AM05 predicts that Co2Fe2Pd [#160] (remark: doubtful: it includes the strain energy of another functional's geometry) has a formation energy per atom of 0.14 eV/atom.